Task: estimate the SevenNet-l3i5 (machine-learned potential) result for BCT-zinc oxide (+2% [001] uniaxial strain, lateral dimensions fixed).
Answer: energy relative to the unstrained cell 3.311 meV/atom and uniaxial stress, positive in tension 4.051 GPa